* ordered PtS0.5Se1.5 (space group Pm, #6), sheet, 1 layer: r²SCAN+rVV10 (remark: doubtful) electron affinity 4.6 eV
* zinc-blende ZnTe, (1 1 0) surface, 10.9 Å film: WC electron affinity 3.6 eV; vs observed: ZnTe (F-43m): electron affinity 3.5 eV (approximate value)